Simulation summary

## bare (111)-oriented rhodium surface, surface Rh atom (bonded to 9 Rh, and to O of the adsorbate; 0.1 Å above the adsorbate-free surface's top heavy atom) beside intact adsorbed H2O, coverage 1.01 × 10¹⁴ cm⁻²
PBEsol ΔSCF on r2SCAN+rVV10 geometries results
Rh 3d5/2 binding energy (referenced to the Fermi level, calibrated to one measured line): 307.00 eV
XPS chemical shift of Rh 3d5/2 from the substrate component: -0.22 eV